Calculated properties

K2SrP4O12 (I-4)
functional: HSE
calculated band gap: 7.64 eV

Na2Ni(SeO4)2·2H2O (P-1)
functional: r2SCAN+U+rVV10
volume: 10.4 Å³ per atom